A Na_In center in bixbyite indium oxide (Ia-3) (1 × 10²⁰ cm⁻³ defects in the -2 charge state on C2 indium sites, excluding phonon scattering by free carriers) was studied in HSE06 (partly with r2SCAN force constants) + T-matrix and Boltzmann transport (remark: the same calculation in r2SCAN missed its lab check on dopants that give free carriers; the defect's scattering is probably a little low; the change in the bonds probably reaches beyond the atoms calculated), where its avg. phonon-defect relaxation rate 1/τ_def (f = 0.5 THz) equals 0.026 ns⁻¹, its avg. phonon-defect relaxation rate 1/τ_def (f = 1 THz) equals 0.36 ns⁻¹, its avg. phonon-defect relaxation rate 1/τ_def (f = 1.5 THz) equals 1.7 ns⁻¹, its avg. phonon-defect relaxation rate 1/τ_def (f = 2 THz) equals 5.0 ns⁻¹, its avg. phonon-defect relaxation rate 1/τ_def (f = 3 THz) equals 24 ns⁻¹ and its avg. phonon-defect relaxation rate 1/τ_def (f = 4 THz) equals 60 ns⁻¹.
cation-deficient wurtzite ZnO with 4.17% of cation sites vacant to compensate Sc on 8.33% of cation sites (fully relaxed, single Zn42Sc4O48 SQS) was studied in r2SCAN+rVV10 (remark: not checked against measurements; functionals disagree widely), where its thickness coupling coefficient kt² equals 16.6 %.
A Mn_Si center in zinc-blende silicon carbide (3C polytype, charge -1, spin 2, about Cs symmetry, nucleus: Si with 4 C at 1.86 to 1.90 Å, 3.07 Å from the atom with the most spin, mean of 4 alike, the lower in isotropic coupling's size of 2 such) was studied in HSE (remark: the isotropic part lacks core polarization), where its ²⁹Si A-tensor principal component of least magnitude equals -6.66 MHz, its ²⁹Si principal hyperfine coupling constant (intermediate in magnitude) equals -7.04 MHz and its largest-magnitude principal value of the ²⁹Si hyperfine tensor equals -8.60 MHz.
the short-circuited IrO2(100)/Pca2_1-Hf0.5Zr0.5O2(001)/IrO2(100) heterostructure with each electrode terminated by its O plane (8 cation planes thick, ordered alloy, rutile IrO2 strained to fit the film, abrupt single-domain model, polarization counted from cubic fluorite, with 1 O removed for each outermost cation at its top interface, polarized away from the top interface, at the interface that the polarization points away from) was studied in r2SCAN+rVV10 (remark: not checked against measurements; an electrode reconstructed), where its 2D density of Zr(film)···Ir(electrode) close contacts equals 7.6 per nm², its d_min(Zr_film–Ir_electrode) equals 2.70 Å, its interatomic distance averaged over Zr(film)···Ir(electrode) contacts equals 3.14 Å, its 2D density of Hf(film)···Ir(electrode) close contacts equals 6.3 per nm², its d_min(Hf_film–Ir_electrode) equals 2.74 Å and its interatomic distance averaged over Hf(film)···Ir(electrode) contacts equals 3.06 Å.
Within binary-encounter-Bethe (BEB) theory on Hartree-Fock orbitals with an ωB97M-V threshold, gaseous Co(CO)2(NO)(N2) (name: dicarbonyl(dinitrogen)(nitrosyl)cobalt) (remark: not checked against measurements; its ionization threshold is unsure; spin-contaminated) is found to have a total electron-impact ionization cross section at 8 eV of 0.00671 Å², a total electron-impact ionization cross section at 10 eV of 0.297 Å², a total electron-impact ionization cross section at 12 eV of 0.700 Å², a total electron-impact ionization cross section at 15 eV of 1.28 Å² and a total electron-impact ionization cross section at 20 eV of 2.68 Å².
The Ca_Ga-H_i associate in gallium nitride (GaN) (charge 0, atom: Ca with 4 N at 2.22 to 2.28 Å, part of the defect) was studied in r2SCAN ΔSCF (remark: such values missed their lab check, which had only other elements), where its Ca 2p core-level binding energy shift relative to substitutional Ca on the Ga site in charge state -1 equals 1.09 eV, its initial-state Ca 2p binding-energy shift with respect to the Ca_Ga defect with charge -1 equals 1.08 eV and its final-state contribution to the Ca 2p core-level shift relative to Ca on the Ga site in charge state -1 equals 0.01 eV.
Within LDA, polar orthorhombic (Pca21) Hf0.5Zr0.5O2 with Zn on 3.12% of the cation sites and compensating vacancies on 1.56% of the O sites ((001) film at -2% biaxial strain, one quasi-random Zr16Hf15ZnO63 cell, uniform polarization reversal through the tetragonal structure) (remark: not checked against measurements) is found to have a ΔEsw (switching barrier) of 42.2 meV per formula unit, an energy of the polarization-reversed state with respect to the starting state, for a fixed dopant arrangement of 12.0 meV per formula unit and a c-axis spontaneous polarization, half the polarization change on switching of 57.0 μC/cm2.
Within HSE06 on r2SCAN geometries, an O atom (bonded to 3 Ga; 3.15 Å from the defect) at an O vacancy (charge +2; the missing O was bonded to 2 In and 1 Ga; nearest metals In at 2.3 Å, Ga at 2.7 Å, In at 2.8 Å, Ga at 3.1 Å and Ga at 3.3 Å) in amorphous 1:4:1 indium-gallium-zinc oxide (remark: such values missed their lab check; a learned potential made the glass) is found to have a C_Q(¹⁷O) of 6.47 MHz.
Within LAK on r2SCAN geometries, an O atom (bonded to 3 Ga at 1.85 to 1.89 Å) in amorphous Ga-Zn oxide (Ga:Zn = 1:1) (defect-free, quenched sample 6) (remark: such values missed their lab check; a learned potential made the glass) is found to have a C_Q(¹⁷O) of 6.01 MHz.
Within HSE06-D3(BJ)//r2SCAN+rVV10, the etch step (*Ge)(*GeH)2Ge• + Br2(g) → (*Ge)(*GeH)2GeBr + Br(g) (the dangling bond taking Br from Br2) on (110)-oriented germanium in which every top surface atom carries one H atom (A_cell = 1.36 nm²) (remark: this method missed its lab check on barriers; its electronic state is in doubt; no saddle was found; semilocal DFT tends to lower or remove radicals' barriers; the barrier from the intact adsorbed state is unknown) is found to have a largest forward energy span between any two states of the reaction profile, including desorption of 0.44 eV.
The band of the rock of CH3 bonded to C (4 modes per cell) at the reacting site after the step Ru(dmbd)(CO)3 → Ru(dmbd)(CO)2* + CO* (dmbd = 2,3-dimethylbutadiene) on bare Mo(110) surface (1.1 nm² per periodic cell) was studied in r2SCAN+rVV10 (remark: not checked against measurements; the product may have lower forms), where its surface-normal component of the infrared intensity per cell equals 12 km/mol.
The band of the antisymmetric Ge-O stretch of OH bonded to Ge (one mode per cell) at the reacting site before the step Ge-O-H* + Hf(NMe2)4 → Ge-O-Hf(NMe2)3* + HNMe2 (earlier: GeCl4 binds at O-H and loses Cl as HCl, then H2O replaces the grafted group's Cl with OH, releasing HCl (three times)) on α-cristobalite SiO2(101) slab bearing 4.9 single silanols (≡Si-OH) per square nanometer of surface (1.6 nm² per periodic cell) was studied in r2SCAN+rVV10, where its average length of the stretching bonds equals 1.749 Å, its k∥ (Cartesian, interatomic, along the bond) equals 24.6 eV/Å² and its fraction of the band's vibrational character from the assigned motion equals 74 %.
Within r2SCAN ΔSCF on r2SCAN+rVV10 geometries, an F atom (bonded to B; one of 2 alike) of intact adsorbed BF3 on bare anatase TiO2(101) (coverage 0.86 per nm²) (remark: its lab check passed, but had no case like this) is found to have an EB(F 1s) (adsorbate-free surface E_vac = 0, calibrated to one experimental line) of 690.94 eV.
An ordered monolayer of the alkyne C12H5F17 (R-C≡CH → RCC* + ½ H2, R = 1H,1H,2H,2H-perfluorodecyl) on pristine Co(0001) (3.17 molecules/nm², 1 per cell) was studied in rev-vdW-DF2 (remark: this kind of calculation missed its lab check; such tilts were far too large), where its chain tilt angle from the surface normal equals 44 degrees.
Cl on O's site next to Cl on O's site in α-Al2O3 (R-3c) (charge +1, spin 1/2, about C1 symmetry, nucleus: O with 4 Al at 1.80 to 2.01 Å, 1.8 Å from the atom with the most spin) was studied in r2SCAN on HSE06 geometries (remark: this charge is never the stable one; in a test radical the isotropic part was over 25% off the all-electron value), where its ¹⁷O isotropic hyperfine coupling constant equals -57.6 MHz and its anisotropic part b of the ¹⁷O hyperfine interaction (A∥ = a_iso + 2b) equals -5.17 MHz.
2H-phase MoSe2 (P63/mmc) with 1% Cl-for-Se substitution (dopant concentration 3.2×10²⁰ cm⁻³) (bulk layered crystal, periodic neutral dopants, undoped r2SCAN+rVV10 lattice, site symmetry 3m, no SOC) was studied in r2SCAN on r2SCAN+rVV10 geometries (remark: the same calculation in HSE06 missed its lab check; another form is close in energy, and other methods may prefer it), where its rigid-band optical mass m*_opt along c of the undoped crystal at matched electron density equals 0.583 m₀ and its m*_opt ⊥ c (undoped host, rigid bands, same n) equals 0.670 m₀.